lone Cr adatom at a square-microfaceted A step on Cu(111) / transition-state theory on PBEsol with r2SCAN+rVV10's prefactor (remark: the same calculation in r2SCAN+rVV10 missed its lab check on barriers; only a scale, as the barrier is under 3 kT) / per-path rate constant for adatom hopping on the terrace at 25 °C: 2.6e+11 s⁻¹ / per-path rate constant for adatom hopping on the terrace at 100 °C: 3.6e+11 s⁻¹ / per-path rate constant for adatom hopping on the terrace at 250 °C: 5.1e+11 s⁻¹ / per-path rate constant for adatom hopping on the terrace at 400 °C: 6.2e+11 s⁻¹
lone Mn adatom at a square-microfaceted A step on Pd(111) / transition-state theory on PBEsol (remark: the same calculation in r2SCAN+rVV10 missed its lab check on barriers; only a scale, as the barrier is under 3 kT) / per-path rate constant for adatom hopping on the terrace at 250 °C: 2.5e+11 s⁻¹ / per-path rate constant for adatom hopping on the terrace at 400 °C: 4.1e+11 s⁻¹